Computed values

We ran GGA-PBEsol on substitutional Sb on the Co site in B20 CoSi [P213] (doped with 6.25% antimony) and found that its a-axis lattice constant is 4.457 Å, its average nearest-neighbor distance at the 13-coordinate dopant site is 2.658 Å and its ΔV/V (per-atom volumes) is 4.968 %.

We ran GGA-PBEsol on substitutional Hf on the Mo site (site 3 of 3) in monoclinic Ta6WMo5 [C2/m] (1 in every 10 substituted) and found that its a-axis lattice constant is 7.872 Å, its b lattice parameter is 13.62 Å, its unit-cell parameter c is 4.549 Å, its average nearest-neighbor distance at the 8-coordinate dopant site is 2.849 Å and its ΔV/V (per-atom volumes) is 1.407 %.

When tetragonal Ti2Ta2Co [I4/mmm] is calculated with GGA-PBEsol, the a-axis lattice constant is 3.103 Å and the unit-cell parameter c is 16.00 Å.

We ran r²SCAN on substitutional Sn on the Co site in D019 MoCo3 [P63/mmc] (1 in every 18 substituted) (remark: doubtful) and found that its a-axis lattice constant is 5.123 Å, its unit-cell parameter c is 4.173 Å, its average nearest-neighbor distance at the 12-coordinate dopant site is 2.642 Å and its ΔV/V (per-atom volumes) is 4.125 %.

When substitutional S on the Te site (site 3 of 4) in monoclinic MgCd4SeTe4 [Cm] (1 in every 12 substituted) is calculated with r²SCAN, the a-axis lattice constant is 7.846 Å, the b lattice parameter is 4.530 Å, the unit-cell parameter c is 18.65 Å, the average nearest-neighbor distance at the 4-coordinate dopant site is 2.535 Å and the ΔV/V (per-atom volumes) is -2.405 %.

When monoclinic Ta16AlGa [C2/m] is calculated with GGA-PBEsol (remark: doubtful: the k-mesh, or the interpolation on it, may be too coarse), the a-axis lattice constant is 10.41 Å, the b lattice parameter is 9.498 Å and the conventional unit-cell parameter β is 108.8 °.

When substitutional Sb on the Bi site in trigonal Pt2Bi3Te [P-3] (1 in every 18 substituted) is calculated with r²SCAN, the a-axis lattice constant is 8.145 Å, the unit-cell parameter c is 5.621 Å, the average nearest-neighbor distance at the 3-coordinate dopant site is 2.692 Å and the ΔV/V (per-atom volumes) is -0.459 %.

We ran r²SCAN on substitutional Bi on the Sn site (site 1 of 4) in monoclinic Sn2Ge3 [Cm] (1 in every 12 substituted) and found that its a-axis lattice constant is 7.441 Å, its b lattice parameter is 4.292 Å, its unit-cell parameter c is 17.76 Å, its average nearest-neighbor distance at the 4-coordinate dopant site is 2.816 Å and its ΔV/V (per-atom volumes) is 1.661 %.

When triclinic Au7Ag3 [P-1] is calculated with r²SCAN, the a-axis lattice constant is 4.039 Å, the b lattice parameter is 5.886 Å and the unit-cell parameter c is 7.737 Å.

When CrNbCN [P4/mmm] is calculated with GGA-PBEsol, the a-axis lattice constant is 3.075 Å and the unit-cell parameter c is 4.192 Å.

When substitutional S on the O site (site 1 of 2) in tetragonal ZnTa2O6 [P42/mnm] (doped with 8.33% sulfur) is calculated with HSE, the a-axis lattice constant is 4.816 Å, the unit-cell parameter c is 9.520 Å, the average nearest-neighbor distance at the 3-coordinate dopant site is 2.433 Å and the ΔV/V (per-atom volumes) is 6.721 %.

We ran GGA-PBEsol on NpSb2 [Cmce] and found that its a-axis lattice constant is 6.092 Å, its b lattice parameter is 6.041 Å, its unit-cell parameter c is 16.80 Å, its mass per unit volume is 10.32 g/cm3, its avg. NN distance r_NN is 3.011 Å and its minimum distance between any two atoms is 2.941 Å.

We ran r²SCAN on Mn substituting for Fe (site 2 of 2) in Fe4CoNi15 [P4/mmm] (25% Mn) and found that its a-axis lattice constant is 3.510 Å, its average nearest-neighbor distance at the 12-coordinate dopant site is 2.510 Å and its ΔV/V (per-atom volumes) is 0.657 %.

We ran r²SCAN on WRu6Al5 [Cmmm] and found that its a-axis lattice constant is 4.256 Å, its b lattice parameter is 12.71 Å, its unit-cell parameter c is 6.004 Å, its mass per unit volume is 9.457 g/cm3, its avg. NN distance r_NN is 2.587 Å and its minimum distance between any two atoms is 2.577 Å.

We ran HSE on cubic MgTiIrAl [F-43m] and found that its a-axis lattice constant is 6.196 Å.

We ran r²SCAN on monoclinic La5YIn6 [C2/m] and found that its a-axis lattice constant is 9.590 Å, its b lattice parameter is 16.67 Å and its unit-cell parameter c is 5.548 Å.

When cubic Sb5Se8 [F-43m] is calculated with r²SCAN, the a-axis lattice constant is 11.83 Å.

We ran GGA-PBEsol on substitutional Ru on the Os site in cubic NdOs4P12 [Im-3] (1 in every 8 substituted) and found that its a-axis lattice constant is 8.044 Å, its average nearest-neighbor distance at the 6-coordinate dopant site is 2.340 Å and its ΔV/V (per-atom volumes) is -0.167 %.

We ran HSE on HgZn2S3 [Pmm2] and found that its a-axis lattice constant is 3.933 Å, its b lattice parameter is 11.86 Å and its unit-cell parameter c is 5.606 Å.

When substitutional Te on the Cd site in zinc blende CdSe (doped with 12.5% tellurium) is calculated with HSE, the a-axis lattice constant is 6.207 Å, the average nearest-neighbor distance at the 4-coordinate dopant site is 2.936 Å and the ΔV/V (per-atom volumes) is 3.022 %.

We ran r²SCAN on hexagonal Hf3InN2 [P63/mmc] and found that its a-axis lattice constant is 3.200 Å and its unit-cell parameter c is 20.27 Å.

We ran GGA-PBEsol on N substituting for C in Mn3SnC [Pm-3m] (1 in 7) and found that its a-axis lattice constant is 3.836 Å, its average nearest-neighbor distance at the 6-coordinate dopant site is 1.897 Å and its ΔV/V (per-atom volumes) is -0.333 %.

We ran r²SCAN on tetragonal Ru2NiCuAl2 [P4mm] and found that its a-axis lattice constant is 2.952 Å and its unit-cell parameter c is 8.626 Å.

We ran r²SCAN on tetragonal Cs2GeCl5Br [I4mm] and found that its a-axis lattice constant is 7.433 Å and its unit-cell parameter c is 10.28 Å.